Computed values

Formula  System  Theory  Remark  Result
thermal ALD of TiSi2 on Si-terminated C49-TiSi2(021) (axes a < c < b) from Ti(N(CH3)2)2Cl2, then Si3H8  doses: 10 Pa for 2 s then 100 Pa for 10 s, with 5 s purges  a mean-field microkinetic model on RPBE//rev-vdW-DF2 (worse than guessing on published processes)  this model missed its lab check; growth from the precursor alone may be false; the model has no sink for the precursor's carbon, so any that stays limits growth; some by-products' volatility is assumed; no growth of TiSi2; that may be false, as this functional puts deposition too far uphill  net Si growth per cycle (100 °C) 0.00 atoms/nm²; net Ti growth per cycle (100 °C) 0.00 atoms/nm²; net Si growth per cycle (200 °C) 0.00 atoms/nm²; net Ti growth per cycle (200 °C) 0.00 atoms/nm²; net Si growth per cycle (300 °C) 0.00 atoms/nm²; net Ti growth per cycle (300 °C) 0.00 atoms/nm²
thermal TiSi ALD on Si-terminated TiSi(210) (b < c < a) using a Ti(C6H6)2/SiH3CH3 pulse sequence  doses: 10 Pa for 2 s then 100 Pa for 10 s, with 5 s purges  a mean-field microkinetic model on optB88-vdW//rev-vdW-DF2 (worse than guessing on published processes)  this model missed its lab check; the model has no sink for the precursor's carbon, so any that stays limits growth; no growth of TiSi, with solid C favoured; that may be false, as this functional puts deposition too far uphill  net Si growth per cycle (400 °C) 0.00 atoms/nm²; net Ti growth per cycle (400 °C) 0.00 atoms/nm²